With HSE06-D3(BJ)//r2SCAN+rVV10, we obtain for the reaction RuCpEt(CO)2 → Ru(C5H5)Et(CO)* + CO (RuCpEt(CO)2 = dicarbonyl(cyclopentadienyl)(ethyl)ruthenium) on amorphous Ta2O5 with 4.7×10¹⁴ OH/cm² (surface cell area 1.27 nm²) (remark: not checked against measurements; one patch of a glass that a learned potential made; the slab has a lower form) a reaction energy (from the separated reactants to the adsorbed products) of 0.60 eV, a reaction energy (from the separated reactants to the separated products) of 0.85 eV and a desorption energy of the gaseous product of 0.25 eV. Calculations on the product complex of the gas-phase abstraction Ni(tmeda)Cl2 + SiH3 → Ni(tmeda)Cl + SiH3Cl (doublet; tmeda: tetramethylethylenediamine) with PW6B95-D3(BJ)//ωB97X-D3(BJ) (ωB97X-V for some structures) (remark: not checked against measurements) yield an enthalpy at 298 K relative to the separated reactants of -159.3 kJ/mol. With PBEsol on HSE06 geometries, we obtain for the (O_i + In_Si) complex in diamond cubic Si (charge 0, spin 1/2, about Cs symmetry, nucleus: Si with 4 Si at 2.35 to 2.36 Å, 7.47 Å from the atom with the most spin) (remark: the isotropic part lacks core polarization) an isotropic ²⁹Si hyperfine coupling a of -19.2 MHz and an axial ²⁹Si hyperfine coupling b (A∥ = a + 2b) of -2.96 MHz. With PBEsol, we obtain for the band of the antisymmetric Mo-O stretch of O bonded to Mo (one mode per cell) at the reacting site after the step Si-H* + MoO2Cl2 → Si-MoO2Cl* + HCl on H-passivated 4H-SiC(0001) with one H per top-layer Si atom (1.0 nm² surface cell) (remark: not checked against measurements; the product may have lower forms; rough, from few k-points) an infrared intensity (per cell, summed over both in-plane directions) of 230 km/mol. With RPBE, we obtain for H at the coincidence interface of Ru(0001) with Ti(0001) (one solute atom per 1.01 nm², matched at 16:13 surface cells, rotated by 13.9°, Ti strained by 2.2% and 2.2%) (remark: the same calculation in r2SCAN missed its lab check; an idealized interface, with no sites tried inside the Ti; the conductor would break within itself first) a Rice-Wang change in the work of separation per solute atom (negative if embrittling) (solute on the Ti fracture surface) of -0.43 eV. Calculations on the gas-phase ligand-exchange reaction IrF6 + Si2H6 → IrHF5 + SiH3SiH2F with ωB97X-D3(BJ) yield a Ir-F distance (reacting bond in the first reactant) of 1.83 Å, a Ir-F Mayer bond order (reacting bond in the first reactant) of 0.96, a Hirshfeld charge on the Ir in the first reactant of 0.87 e, a Si-H distance (reacting bond in the second reactant) of 1.49 Å, a Si-H Mayer bond order (reacting bond in the second reactant) of 0.95 and a Hirshfeld charge on the Si at the reaction site in the second reactant of 0.2 e. With ωB97M-V/SMD//B3LYP-D4 with no outer waters, we obtain for the aqueous-phase ligand substitution [Hg(H2O)6]²⁺ + C2H3O2⁻ → [Hg(C2H3O2)(H2O)3]⁺ + 3 H2O (ligand, in any protonation state: acetate) (remark: this method missed its lab check; the method's mean absolute error on like measurements is 8.1 log units) a log10 of the binding constant at 25 °C of 10.3 and a standard Gibbs energy of reaction at 25 °C of -59.0 kJ/mol. Calculations on La,Nb-codoped polar orthorhombic HfO2 (Pca2₁) with 6.25% La and 6.25% Nb on the cation sites ((001) layer strained biaxially by -2%, random alloy modelled by a single Hf28La2Nb2O64 SQS, no domain walls, long axis as 1 and polarization direction as 3, fluorite taken as the nonpolar reference) with LDA (remark: not checked against measurements) yield a piezoelectric constant d33,f of a clamped film (along its normal) of -2.78 pm/V. Calculations on [Co(C2H3N3)2(H2O)4]2+ (solvent: water) (octahedral, quartet, ligand bound by 2 ring N, protonated at ring N ×2; ligand, in any protonation state: 1,2,4-triazole) with B3LYP-D4/C-PCM with 12 explicit outer waters yield a mean bond length from Co to the ligand's ring N of 2.107 Å, a mean bond length from Co to water of 2.168 Å, a number of hydrogen bonds donated to the outer waters of 9 and a number of hydrogen bonds accepted from the outer waters of 4. Calculations on an F atom (in ClF, which has no bond to the surface; bonded to Cl; accepting an H bond from O) of reacted ClF3 (split into ClF2 (on Hf) and F (on Hf)) on hydroxylated monoclinic HfO2(-111), with 2.3 terminal OH and 2.3 bridging OH per nm² (coverage 0.76 per nm²) with HSE06 ΔSCF on r2SCAN+rVV10 geometries (remark: its lab check passed, but had no case like this; other products may be lower; less sure, as electrons probably drifted into a level that the hole pulls down) yield a core-level F 1s binding energy (from the vacuum level of the adsorbate-free surface, calibrated to one measured line) of 690.39 eV. Calculations on Y_La in hexagonal La2O3 (most favourable atomic arrangement for each defect charge) with HSE06 (remark: not checked against measurements) yield a lowest principal value of the elastic dipole (positive if it expands the crystal) (charge 0) of -6.3 eV, a middle principal value of the elastic dipole (positive if it expands the crystal) (charge 0) of -6.3 eV and a highest principal value of the elastic dipole (positive if it expands the crystal) (charge 0) of -4.4 eV. With optB88-vdW//rev-vdW-DF2, we obtain for the reaction AlCpI2* → AlCpI* + I* on Al/Sc-terminated Al3Sc(111) (remark: this method puts whole depositions too far uphill) a reaction energy (each species adsorbed separately) of -0.03 eV. Calculations on randomly distributed substitutional O on N sites in HfN (Fm-3m) (N-site fraction 12%, overall site fraction 5.8/100) with PBEsol yield a typical distance from O to the nearest O of 3.12 Å, a typical distance from O to the nearest N of 3.12 Å, a typical distance from O to the nearest Hf of 2.26 Å, a typical distance from N to the nearest N of 3.16 Å, a typical distance from N to the nearest Hf of 2.21 Å and a typical distance from Hf to the nearest Hf of 3.11 Å. With HSE06, we obtain for fluorine substituting for oxygen in amorphous indium gallium zinc oxide (In:Ga:Zn = 1:3:6) (site: O, original neighbors: Zn 1.92 Å, Zn 1.97 Å, Ga 2.03 Å, In 2.23 Å, Fermi level: CBM, reference states: ½F2 and ½O2) (remark: a learned potential made the glass; not checked against measurements; one site in one model; a lower form of another sort isn't counted) a formation energy (charge +1) of -0.42 eV. Calculations on an O atom (bonded to 2 Ga and 1 Zn; 3.99 Å from the defect) at interstitial H (charge +1; as a hydroxyl; nearest metals Ga at 2.5 Å, Zn at 2.6 Å, Ga at 2.8 Å, Ga at 3.4 Å and Zn at 3.5 Å) in amorphous Ga-Zn mixed oxide with a molar Ga-to-Zn ratio of 5:1 with r2SCAN (remark: such values missed their lab check; a learned potential made the glass; includes a lasting rearrangement of the glass) yield a quadrupole coupling C_Q of ¹⁷O of 5.45 MHz and a field-gradient asymmetry η of 0.59. With HSE06 (partly with r2SCAN force constants) + T-matrix and Boltzmann transport, we obtain for F_O in rock-salt MgO (charge +1, defect conc. 1E20 cm-3, w/o free-carrier scattering) (remark: the same calculation in r2SCAN missed its lab check on dopants that give free carriers; the defect's scattering is probably a little low) a mean phonon-defect scattering rate from the force-constant change alone (2 THz) of 0.31 ns⁻¹, a mean phonon-defect scattering rate from the force-constant change alone (3 THz) of 1.6 ns⁻¹, a mean phonon-defect scattering rate from the force-constant change alone (4 THz) of 4.2 ns⁻¹, a mean phonon-defect scattering rate from the force-constant change alone (6 THz) of 13 ns⁻¹, a mean phonon-defect scattering rate from the force-constant change alone (8 THz) of 65 ns⁻¹ and a mean phonon-defect scattering rate from the force-constant change alone (12 THz) of 95 ns⁻¹.